With HSE12, we obtain for tetragonal F4O2Rb2Te (I4/m, #87) (-1.6% uniaxial strain parallel to [001]) a calculated band gap of 5.84 eV.
With r²SCANh, we obtain for tetragonal CuN2P (I-42d, #122) a calculated band gap of 3.03 eV.
Calculations on tetragonal Fe5Ni (P4/mmm, #123) with MEAM (force field) (remark: not the ground state; doubtful: it relaxed to a cell whose proportions differ from the given one's by over 8%) yield a lowest Γ-point phonon frequency excluding acoustic modes (imaginary reported as negative) of 94.39 cm^-1.
With r²SCAN, we obtain for trigonal AlAsInP (P3m1, #156) (under +3% shear between [1-100] and [0001]) an elastic strain energy of 2.087 meV atom⁻¹ and a shear stress of 0.918 GPa.
With PET-OMat-S (machine-learned potential), we obtain for tetragonal CsKMg4P4Rb2 (I4mm, #107) a lowest Γ-point phonon frequency excluding acoustic modes (imaginary reported as negative) of 61.83 cm^-1.
With PBEsol, we obtain for La2Ni3PdAs4 (C222) (remark: doubtful: the cell and its end members may not have kept one structure) a mixing energy relative to LaNi2As2 and LaPd2As2 in the I4/mmm structure of 16.07 meV atom⁻¹.
With mTASK, we obtain for rhombohedral Al2Ca3Te6 (R3, #146) an electron effective mass m* of 0.58 m0.
Calculations on monoclinic BrClH2Na4O2 (Pm, #6) with PBEsol yield an electron effective mass m* of 0.38 m0.